We ran r2SCAN+rVV10 on RbBiHgI6 (space group P312) and found that its mean Bader basin volume (Rb) is 30.3 Å³, its mean Bader basin volume (Bi) is 24.7 Å³, its mean Bader basin volume (Hg) is 23.1 Å³ and its mean Bader basin volume (I) is 53.3 Å³.
When Al3ZnZr3 (space group C2/m, No. 12) is calculated with r2SCAN, the electrons per atom (filled shells, Zr 4d) is 3.2, the band centre from the Fermi level (filled shells, Zr 4d) is -1.49 eV, the electrons per atom (filled shells, Zn 3d) is 9.9, the band centre from the Fermi level (filled shells, Zn 3d) is -7.60 eV, the electrons per atom (filled shells, Al 3p) is 2.4 and the band centre from the Fermi level (filled shells, Al 3p) is -2.58 eV.